Within RPBE, a two-dimensional crystal of O₂SiV₂ is found to have a density of states within about 0.2 eV of the Fermi energy of 0.634 states/eV per atom, a spin polarisation near the Fermi level of 39.74 % and a maximum site-projected spin moment of 1.472 μ_B.
rhombohedral PdSi₄Ti (No. 166) was studied in PET-OMat-S (machine-learned potential), where its shear modulus (VRH average) equals 51.25 GPa, its Hill-averaged Young's modulus equals 133.8 GPa, its c11 equals 160.0 GPa, its c12 equals 85.83 GPa, its c13 equals 79.01 GPa and its c33 equals 232.9 GPa.